1. V5S4 in I4/m, (101) surface, 11.8 Å film: HSE06 density of states within about 0.2 eV of the Fermi level 0.346 states/eV per atom
2. Zr$_6$C$_3$N$_2$ in No. 12, (110) facet, film thickness 14.1 Å: HSE06 (remark: doubtful: it includes the strain energy of another functional's geometry) surface energy 2.6 J/m²
3. InAl2P2As in P63mc, (10-10) surface, 6.9 Å film: HSE06 computed band gap 1.6 eV
4. La2Te3MoO12 in Pnma, Sb substituting for Te (6-fold site), 1 in 12: HISS (remark: doubtful: differences from other cells or methods may come from unequal k-meshes, smearings or other settings) largest spin moment on one atom 0.157 μB
5. CdMn2Br6, sheet: r2SCAN largest spin moment on one atom 4.503 μB
6. TiTaIr2Co4 in Pmm2, neutral Co vacancy (site 2 of 4), 32-atom cell: PBEsol density of states within about 0.4 eV of the Fermi level 1.089 states/eV per atom, spin polarisation near the Fermi level -1.05 %, net spin moment of the cell 0.354 μB, largest spin moment on one atom 0.044 μB
7. NaNbS6 in Cc, neutral Na vacancy, 32-atom cell, from the pure elements: HSE06 defect formation energy 2.9 eV
8. Ba2Bi2Se5 in P-3m1, neutral Ba vacancy, 36-atom cell, from the pure elements: r2SCAN+D3(BJ) defect formation energy 6.4 eV
9. La2Ni3PdAu3 in Cm: PBEsol energy of formation -0.5 eV per atom
10. MoNiAs in P-62m: HSE06 density of states within about 0.4 eV of the Fermi level 0.511 states/eV per atom
11. Hf$_2$CN$_4$ in No. 164, (10$\bar{1}$1) facet, film thickness 11.3 Å: HISS+SOC ionization potential 6.6 eV
12. FrVTe$_2$ in No. 15, (001) facet, film thickness 5.6 Å: HISS largest spin moment on one atom 2.286 μB
13. Mg$_6$AuBi$_2$ in No. 189: PBEsol volume 23 Å³ per atom
14. B8 AlP, Ge substituting for Al, 1 of 36 replaced: r2SCAN lattice constant a 3.594 Å, lattice constant c 5.737 Å, mean distance from the doped site to its 6 nearest neighbours 2.547 Å, change in volume per atom 0.331 %
15. RuCo$_2$Ni$_2$RhAl$_6$ in No. 25: vdW-DF2 net moment 0.1 μB per atom
16. HfTaSe$_4$ in No. 164, neutral Ta-on-Hf antisite, 36-atom supercell: HSE06+D3(BJ) density of states within about 0.4 eV of the Fermi level 0.323 states/eV per atom